Calculated properties

Compound  System  Method  Remark  Interlayer C-mode frequency (rigid-layer approximation) [cm-1]  Rigid-layer breathing mode frequency [cm-1]
two GaSe-type InTe layers stacked antiparallel in the AbbA CbbC sequence  registry given bottom first, anions in caps  optB86b-vdW  not checked against measurements  13.9  19.3